Calculated properties

Sc4GaN5 [R-3m] was studied in SevenNet-l3i5+D3(BJ) (machine-learned potential) (remark: without LO-TO splitting), where its highest zone-center phonon equals 711 cm⁻¹.

Within MACE-MPA-0 (machine-learned potential), a 2D form of SnGeS₂Se₂ is found to have a mean in-plane Young's modulus of the sheet of 57.85 N/m.

SiO2 [Fd-3m] (-1.2% uniaxial strain along [001]) was studied in non-SCC DFTB (tight binding), where its energy relative to the unstrained cell equals 0.623 meV/atom and its uniaxial stress, positive in tension equals -1.004 GPa.

Within B3LYP, B3 zinc oxide is found to have a theoretical smallest direct gap of 2.654 eV. Measurements on it find a band gap of 3.27 eV (zinc blende).

AgB3P3 [Pm] was studied in PBE, where its lattice constant a equals 5.630 Å, its lattice constant b equals 4.295 Å, its lattice constant c equals 5.641 Å, its density equals 3.267 g/cm³, its mean distance to the nearest neighbour equals 1.848 Å and its β of the conventional cell equals 119.7 °.

Within r²SCAN, NiPtGeSi [P2₁/m, no. 11] (+3% [010] uniaxial strain) is found to have a lattice constant a of 5.258 Å, a lattice constant b of 3.650 Å, a lattice constant c of 5.995 Å, a density of 10.23 g/cm³, a mean distance to the nearest neighbour of 2.372 Å and a shortest distance from Pt to its first shell of neighbours of 2.410 Å.

CaF2-type platinum dialuminide (in the unit cell of PtGa₂) was studied in r²SCAN, where its density of states within about 0.2 eV of the Fermi level equals 0.380 states/eV per atom, its mean Fermi velocity equals 10.37 10⁵ m/s, its shear modulus (Hill average) equals 44.17 GPa, its Young's modulus (Hill average) equals 119.3 GPa, its elastic constant C11 equals 181.4 GPa and its elastic constant C12 equals 108.3 GPa.

Within EDIP (force field), 14H-silicon carbide [P3m1, no. 156] ([11̄00] axis strained by +1.6%, remaining dimensions unchanged) is found to have an energy relative to the unstrained cell of 3.549 meV/atom and a uniaxial stress, positive in tension of 6.784 GPa.

Within HSE06@PBE, BaPbSn2O6 [P4/mmm] is found to have a theoretical band gap of 2.8 eV.

O2-LiCoO2 [P63mc] was studied in GW (G0W0 from PBE), where its theoretical smallest direct gap equals 2.125 eV.

cesium rubidium tin iodide (CsRbSnI₆) [P4/nmm, no. 129] was studied in PBE (remark: doubtful: it includes the strain energy of another functional's geometry), where its energy relative to the F-43m order equals -0.482 meV/atom.

nickel silver indium antimonide (Ni₂AgInSb) [P3m1, no. 156] was studied in MACE-MPA-0 (machine-learned potential), where its volume equals 18 Å³ per atom.